Computed values

Crystal  Case  Functional  Remark  Result
the reaction Rh(hfac)(CO)2* → Rh(CO)2* + hfac* on Rh(111) precovered with 2.5 CH3 per nm²  1.57 nm² cell, hfac: hexafluoroacetylacetonate  optB88-vdW//rev-vdW-DF2  the same calculation in rev-vdW-DF2 missed its lab check on clean surfaces' barriers; the barrier may be too high, as the path starts above the reactants' lowest state; the search may have missed a lower arrangement of the layer  reaction barrier measured from the adsorbed reactant 0.87 eV; E_a,app (from the gas-phase reactant) -2.80 eV; coverage-induced shift of the transition-state energy from its clean-surface value, both relative to the gas phase -0.28 eV
reaction Ru(CH3)Cp(CO)2* → Ru(CH3)(CO)2* + (Cp)* on Ru(0001) precovered with 6.3 CH3 per nm²  slab cell with a surface area of 1.59 nm²  rev-vdW-DF2  this method missed its lab check on clean surfaces' barriers; the layer rearranges into a higher form than its reference, and a lower one may exist; the search may have missed a lower arrangement of the layer; a lower path may have been missed; only an estimate, as no saddle converged  reaction barrier measured from the adsorbed reactant 1.97 eV; E_a,app (from the gas-phase reactant) 0.75 eV
IrF6* → IrF5* + F* on Ir(100)  -  optB88-vdW//rev-vdW-DF2  the same calculation in rev-vdW-DF2 missed its lab check  reaction barrier measured from the adsorbed reactant 0.07 eV; E_a,app (from the gas-phase reactant) -2.51 eV
dissociation of adsorbed CHCHCHC into adsorbed CHCHC and CH on the (110) surface of tetragonal MoSi2, Mo/Si-terminated  -  RPBE//rev-vdW-DF2  -  reaction barrier measured from the adsorbed reactant 1.44 eV
the reaction Ti(CH3)Cl3* → Ti(CH2)Cl3* + H* on Si/Ti-terminated C54-TiSi2(131) (axes a < b < c)  -  rev-vdW-DF2  this method missed its lab check; a lower path, on which other bonds change too, may exist; it probably has a faster way to split  reaction barrier measured from the adsorbed reactant 1.30 eV; E_a,app (from the gas-phase reactant) -1.85 eV
the reaction HCOOH* → CHOH* + O* on Mo(321) precovered with 1.2 C6H6 per nm²  1.67 nm² cell  r²SCAN+rVV10//rev-vdW-DF2  the same calculation in rev-vdW-DF2 missed its lab check on clean surfaces' barriers  reaction barrier measured from the adsorbed reactant 0.53 eV; reverse barrier height, E_b,rev, from products at infinite separation on the surface 1.72 eV
loss of the N(CH3)2 ligand from Al(N(CH3)2)F2* to form AlF2* and N(CH3)2* on the Al-terminated (100) surface of NiAl  -  rev-vdW-DF2  this method missed its lab check  reaction barrier measured from the adsorbed reactant 0.86 eV; E_a,app (from the gas-phase reactant) -2.22 eV
the reaction Si3H8* → SiH3SiH2* + SiH3* on Ni/Si-terminated NiSi(111) precovered with 1.3 iPr-amd per nm²  1.54 nm² cell, iPr-amd: N,N'-diisopropylacetamidinate  RPBE//rev-vdW-DF2  an adsorbed state may be short-lived; only a state on top of the layer, and a chemisorbed one may have been missed; it may split as it lands; the layer rearranges into a higher form than its reference, and a lower one may exist; the reactant is unbound in this method, so this means little  reaction barrier measured from the adsorbed reactant 1.89 eV
the reaction Ru(EtCp)* → Ru* + (EtCp)* on Al/Ru-terminated RuAl(110)  -  RPBE//rev-vdW-DF2  DFT didn't follow the whole path  reaction barrier measured from the adsorbed reactant 2.05 eV
CH3NC(CH2)NCH2* dissociating to CH3NC(CH2)N* + CH2* on Al/Cu-terminated θ-CuAl2 (101)  -  rev-vdW-DF2  this method missed its lab check  reaction barrier measured from the adsorbed reactant 1.30 eV